Computed values

CuS2O7 (No. 2); r²SCAN+U; distance between the nearest sulfur and oxygen atoms 1.43 Å; distance between the nearest copper and oxygen atoms 1.95 Å